1. triclinic PdSeICl (space group P-1, No. 2): rev-vdW-DF2 hole mass (harmonic mean over directions) 0.718 m_e
2. monoclinic Cs2CaCd2S4 (space group C2/m, No. 12): LDA hole mass (harmonic mean over directions) 0.747 m_e
3. monoclinic Li6Ba4TaNbN8 (space group C2, No. 5): PBEsol hole mass (harmonic mean over directions) 1.779 m_e, energy of mixing from Li3Ba2TaN4 and Li3Ba2NbN4 in the C2/c structure 0.015 meV/atom
4. Ba5SrS6 (space group C2/m): PBEsol hole mass (harmonic mean over directions) 0.548 m_e
5. orthorhombic YGe2NbO6 (space group Amm2, No. 38): LDA hole mass (harmonic mean over directions) 1.024 m_e
6. triclinic CrCo3Te4Br4 (space group P1, No. 1): rVV10 (remark: doubtful: the gap is so narrow that the bands may be inverted) hole mass (harmonic mean over directions) 2.072 m_e
7. monoclinic LaHS2 (space group P2_1/m, No. 11): HSEsol (remark: doubtful) hole mass (harmonic mean over directions) 0.650 m_e
8. AgZnPS4 (space group I-4): GAM hole mass (harmonic mean over directions) 0.877 m_e
9. Rb2BaCd2Se4 (space group C2/m): PBEsol (remark: doubtful) hole mass (harmonic mean over directions) 0.941 m_e
10. monoclinic ZnCdHgS3 (space group Cc, No. 9): rev-vdW-DF2 hole mass (harmonic mean over directions) 0.241 m_e
11. orthorhombic Ca2Mg2SiGe (space group Imma, No. 74): r2SCAN (remark: doubtful: the gap is so narrow that the bands may be inverted) hole mass (harmonic mean over directions) 0.209 m_e
12. trigonal Li2PbF6 (space group P-31m, No. 162): r2SCAN (remark: doubtful) hole mass (harmonic mean over directions) 5.931 m_e
13. Ga3AlSeTe5 (space group Cm): r2SCAN hole mass (harmonic mean over directions) 0.719 m_e
14. monoclinic In2Ga4Te5Se (space group Cm, No. 8): LDA hole mass (harmonic mean over directions) 0.304 m_e
15. SrCaZr2O6 (space group Pmn21): BLYP (remark: doubtful) hole mass (harmonic mean over directions) 3.979 m_e
16. monoclinic CuGeO3 (space group C2/m, No. 12): LDA (remark: not the ground state; doubtful) hole mass (harmonic mean over directions) 2.074 m_e
17. orthorhombic CsRb3Ge2Cl6Br2 (space group Amm2, No. 38): r2SCAN (remark: doubtful) hole mass (harmonic mean over directions) 0.218 m_e
18. monoclinic ordered MoSe0.5Te1.5 (space group Cm, No. 8), two-dimensional (2D) nanosheet, number of layers: 1: r²SCAN+rVV10 hole mass (harmonic mean over directions) 0.666 m_e
19. ZnAlGaSiAs4 (space group I-4): rVV10 hole mass (harmonic mean over directions) 0.114 m_e, shear modulus (Hill average) 39.99 GPa, Young's modulus (Hill average) 99.10 GPa, highest zone-centre vibration of the computed cell 362.6 cm⁻¹, energy of mixing from ZnGa2SiAs4 and ZnAl2SiAs4 in the I-42m structure 1.076 meV/atom, Poisson's ratio (Hill average) 0.239
20. triclinic TlAsS2 (space group P-1, No. 2), two-dimensional (2D) nanosheet, number of layers: 1: GLLB-SC (remark: doubtful) hole mass (harmonic mean over directions) 2.443 m_e
21. orthorhombic K3F2Br (space group Immm, No. 71): PBEsol (remark: doubtful) hole mass (harmonic mean over directions) 1.418 m_e
22. monoclinic InSb3S6 (space group P2_1/m, No. 11): r²SCAN+D3(BJ) hole mass (harmonic mean over directions) 0.991 m_e
23. SrCaZnN2 (space group I4mm): PBEsol (remark: doubtful) hole mass (harmonic mean over directions) 0.752 m_e
24. orthorhombic Ti3Fe2Ru4Si3 (space group Imm2, No. 44): HISS+SOC hole mass (harmonic mean over directions) 0.325 m_e, energy of mixing from TiFe2Si and TiRu2Si in the Fm-3m structure 24.73 meV/atom